Crystal & Symmetry & System & Theory & Remark & Result & observed \\
\hline
IrCuAl$_2$ & Cmmm & - & SevenNet-l3i5 (machine-learned potential) & - & average volume per atom 16.4 A^3/atom & - \\
WMo$_3$N$_4$ & P$\bar{3}$m1 & - & r2SCAN & - & D(E) averaged from about 0.2 eV below to about 0.2 eV above E$_F$ 0.415 states/eV per atom & - \\
WMoS3Te & P3m1 & +0.8% biaxial strain in the (0001) plane & optB88-vdW & - & calculated band gap 0.15 eV & - \\
Ba$_3$SrSn$_4$O$_{12}$ & Pmm2 & - & HSEsol & - & calculated band gap 2.79 eV & - \\
Ta2CuNiAl8 & P4/mmm & - & EAM (force field) & without LO-TO splitting & highest phonon wavenumber at q = 0 (without LO–TO splitting) 298 1/cm & - \\
SnFeNa$_{2}$O$_{4}$ & Pmn2$_{1}$ & - & PBE+U & - & net spin moment 0.50 μ_B/atom & - \\
γ-gallium selenide & R3m & +2.4% biaxial strain in the (0001) plane, other dimensions held & r²SCAN+D3(BJ) & - & direction-averaged hole mass m$_h$ (harmonic mean) 0.291 mₑ; energy difference ΔE with respect to the unstrained lattice 10.46 meV/atom; mean in-plane stress (negative in compression) 2.826 GPa & GaSe (phase not stated): hole mass = 0.5 m_e (density-of-states, approximate value, p-type, Hall constant) \\
LiLaRu2O6 & P4/mmm & - & PET-OMat-S (machine-learned potential) & - & average volume per atom 12.1 A^3/atom & - \\